Computed values

Task: estimate the r2SCAN+rVV10 result for Zr2VW2ReO16 [Pm].
Answer: net magnetization 0.0 μ_B/atom

Q: What does r2SCANh give for ZnBe2Te3 [Cc]?
A: The formation enthalpy is -0.5 eV per atom.

Q: What does r2SCAN+rVV10 give for NaLi2Sr8Cu2Si4Cl5 [P2/m]?
A: The net magnetization is 0.0 μ_B/atom.

Task: estimate the DFT (r2SCAN) result for the (100) surface of PdSbSe [P213].
Answer: surface energy per unit area 0.5 J/m^2

Q: What does r2SCAN+U+rVV10 give for a (11-2) slab of Sr5CuO3(O2)3 [P2/c]?
A: The surface energy per unit area is 0.9 J/m^2.

Task: estimate the DFT (r2SCAN) result for a (11-21) slab of Pt2As [P6_3/mmc].
Answer: electron work function 5.2 eV

Q: What does r2SCANh give for Rb2CoTe3O12 [R-3m]?
A: The maximum local magnetic moment is 0.89 μB and the volume magnetization μ_0M is 0.05 T.

Q: What does r2SCAN+rVV10 give for TiCuH [P4/nmm]?
A: The bulk modulus is 153 GPa.